Computed values

DFT (r2SCAN) run on Zr7TiCo4 (C2/m), close pair finished: minimum Ti–Ti separation = 2.937 angstrom
DFT (r2SCAN) run on Hf7TiIr4 (Imma), middle pair finished: minimum Ti–Ti separation = 4.383 angstrom
DFT (r2SCAN) run on TiCo7Al8 (#139), close pair finished: minimum Ti–Ti separation = 2.749 angstrom
DFT (r2SCAN) run on TiGa6AlAs8 (#1), far pair finished: minimum Ti–Ti separation = 3.863 angstrom